Computed values

compound & symmetry & case & functional & remark & result \\
\hline
indium gallium zinc oxide & R3m, #160 & Ga-site Er (Er_Ga), ordered structure, neutral charge state, defect concentration 1×10²⁰ cm⁻³ & PBEsol (partly with r2SCAN force constants) + T-matrix and Boltzmann transport & the same calculation in r2SCAN missed its lab check; the real, disordered material conducts heat much less well & average phonon-defect scattering rate at 2 THz due to force-constant changes only 3.3 ns⁻¹ \\
periclase (magnesium oxide) & - & Mg-site Pd (Pd_Mg), q = +2, defect density 1×10²⁰ cm⁻³, without phonon-carrier scattering & PBEsol (partly with r2SCAN force constants) + T-matrix and Boltzmann transport & the same calculation in r2SCAN missed its lab check on dopants that give free carriers; the defect's scattering is probably a little low & average phonon-defect scattering rate at 2 THz due to force-constant changes only 0.055 ns⁻¹; average phonon-defect scattering rate at 3 THz due to force-constant changes only 0.25 ns⁻¹; average phonon-defect scattering rate at 4 THz due to force-constant changes only 0.78 ns⁻¹; average phonon-defect scattering rate at 6 THz due to force-constant changes only 12 ns⁻¹; average phonon-defect scattering rate at 8 THz due to force-constant changes only 66 ns⁻¹; average phonon-defect scattering rate at 12 THz due to force-constant changes only 170 ns⁻¹ \\
3C-silicon carbide & F-43m, #216 & C-site Ti (Ti_C), q = +1, S = 1/2, Ti displaced into an interstitial-vacancy-like configuration, defect density 1e20 cm⁻³, without electron-phonon scattering & PBEsol (partly with r2SCAN force constants) + T-matrix and Boltzmann transport & the same calculation in r2SCAN missed its lab check on dopants that give free carriers; the defect's scattering is probably a little low; leaves out scattering by the defect's spin or reorientation; from a small supercell, whose images affect the defect strongly; sensitive to a small gap between the defect's levels & average phonon-defect scattering rate at 2 THz due to force-constant changes only 0.43 ns⁻¹; average phonon-defect scattering rate at 3 THz due to force-constant changes only 2.8 ns⁻¹; average phonon-defect scattering rate at 4 THz due to force-constant changes only 13 ns⁻¹; average phonon-defect scattering rate at 6 THz due to force-constant changes only 230 ns⁻¹; average phonon-defect scattering rate at 8 THz due to force-constant changes only 200 ns⁻¹; average phonon-defect scattering rate at 12 THz due to force-constant changes only 200 ns⁻¹ \\